First-principles data

Q: What does r2SCAN give for the (211) surface of AgAlMg2 (space group Fm-3m, #225)?
A: The work function Φ is 3.96 eV.

Task: estimate the PBEsol result for the (210) surface of Ca2In (space group Pnma, #62).
Answer: work function Φ 3.12 eV

Task: estimate the r2SCAN result for AgNiSc2 (space group P4/mmm, #123).
Answer: volumetric mass density 6.01 g/cm3, E_compound − E_competing phases 2 meV per atom, E_coh 4.26 eV per atom and density of states at the Fermi level 0.72 per eV per atom

Task: estimate the r2SCAN result for Ca3Si4 (space group Immm, #71).
Answer: average surface energy of the equilibrium crystal shape 0.618 J m-2, fraction of the Wulff shape covered by the predominant {hkl} family 74 %, flatness of the equilibrium crystal shape 1.02, particle elongation (Gibbs–Wulff construction) 1.15, Wadell sphericity of the Wulff polyhedron 0.88 and formation energy ΔEf for a 5 nm crystallite -0.390 eV per atom

Task: estimate the r2SCAN result for the (301) surface of Co4Pd5 (space group I4/mmm, #139).
Answer: work function Φ 4.80 eV

Task: estimate the r2SCAN with the RPA's correction result for CdPd3 (space group I4/mmm, #139).
Answer: mean energy of a vacancy set including the random-phase approximation correction 1.43 eV

Task: estimate the r2SCAN result for Ca6HfO8 (space group Fm-3m, #225).
Answer: volumetric mass density 4.20 g/cm3, E_compound − E_competing phases 12 meV per atom and E_coh 6.12 eV per atom

Task: estimate the r2SCAN result for AgAlAu5 (space group P4/mmm, #123).
Answer: ΔHf -0.17 eV per atom

Task: estimate the r2SCAN result for the (110) surface of Ga2SnTe (space group I-42d) (remark: on (110), next to Ga).
Answer: r2SCAN activation energy for dissociation of adsorbed CH4 1.97 eV, kinetic barrier to dissociative adsorption of CH4 gas with the r2SCAN meta-GGA 1.887 eV and transition-state (TS) energy for CH4 splitting at the r2SCAN level 1.89 eV

Q: What does evGW0 from r2SCAN give for Al2MgO4 spinel (space group Fd-3m, #227)?
A: The minimum direct band gap (evGW0) is 9.07 eV.

Q: What does r2SCAN give for BiO4Sc (space group P2/c, #13)?
A: The energy cost of the most favourable interchange of two atoms of different species is 0.80 eV.

Task: estimate the r2SCAN result for Cu2Th (space group P6/mmm, #191).
Answer: volumetric mass density 10.36 g/cm3, E_compound − E_competing phases -31 meV per atom, E_coh 4.75 eV per atom and density of states at the Fermi level 0.62 per eV per atom

Task: estimate the r2SCAN result for Hf4N5Nb (space group P-6m2, #187).
Answer: V/N 11.5 Å³ per atom

Q: What does r2SCAN+rVV10 give for the (101) surface of SbSn4Sr3 (space group I4/mcm, #140) (remark: perhaps lowered by a distortion)?
A: The surface energy is 0.69 J m-2.

Q: What does r2SCAN+U give for CrFeMgO4 (space group Imma, #74)?
A: The ΔHf is -2.35 eV per atom.

Task: estimate the r2SCAN result for Au3RhZr2 (space group P4mm, #99).
Answer: bulk modulus 169 GPa

Q: What does r2SCAN give for the (112) surface of AsGe2Ta5 (space group I4/mcm, #140)?
A: The surface energy is 1.62 J m-2.

Task: estimate the r2SCAN result for MoO4Sc (space group C2/m, #12).
Answer: net magnetization 0.00 Bohr magnetons per atom

Q: What does r2SCAN+U+rVV10 give for the (102) surface of Ba4CCaCu2O9 (space group Amm2, #38) (remark: may be polar)?
A: The surface energy is 0.97 J m-2.

Task: estimate the HSE06+D3 result for S3Sb2 (space group R-3m, #166).
Answer: net magnetization 0.00 Bohr magnetons per atom

Task: estimate the r2SCAN+rVV10 result for CaLa3Te4 (space group Cmmm).
Answer: ΔHf -1.84 eV per atom

Q: What does r2SCAN give for AlFe5Mn2 (space group R-3m, #166)?
A: The ΔHf is 0.04 eV per atom.

Task: estimate the r2SCAN result for BeHfTe (space group Cmcm, #63).
Answer: V/N 20.7 Å³ per atom

Task: estimate the r2SCAN result for the (221) surface of Pd3Zr (space group Pm-3m, #221).
Answer: work function Φ 4.22 eV

Q: What does r2SCAN give for the (20-1) surface of Ta3Nb2Ge4 (space group P21/c)?
A: The work function Φ is 4.38 eV.

Q: What does r2SCAN+rVV10 give for the (110) surface of Ga2O6Sr3 (space group I4/mmm, #139)?
A: The surface energy is 1.25 J m-2.

Task: estimate the HSEsol result for Ag16Al7Ga8Se32Y (space group I-4, #82).
Answer: ΔHf -0.68 eV per atom

Q: What does r2SCANh give for As32CaGa16Mg7Si8 (space group I-42m, #121)?
A: The V/N is 23.2 Å³ per atom.

Q: What does r2SCAN give for the (001) surface of B19 IrW?
A: The r2SCAN E_ads(N2, molecular) is -0.41 eV.

Task: estimate the r2SCAN result for HTe3Th2 (space group Ibam, #72).
Answer: volumetric mass density 8.17 g/cm3, E_compound − E_competing phases 180 meV per atom, E_coh 4.62 eV per atom and density of states at the Fermi level 0.22 per eV per atom

When CNb2 (phase not stated) is measured, the formation enthalpy is -45.4 kcal/mol (298 K).
Q: What does r2SCAN+rVV10 give for α-CNb2 (space group Pnma, #62)?
A: The ΔHf is -0.60 eV per atom.

Q: What does r2SCAN give for Al4Ce2Ge2Ni (space group I4/mmm, #139)?
A: The net magnetization is 0.00 Bohr magnetons per atom.